Simulation summary

wollastonite-type calcium metagermanate, substitutional N on the O site by r2SCAN, against HSE06's band edges -> depth of the deepest energy level introduced by nitrogen 2.60 eV, acceptor level position above E_v 2.82 eV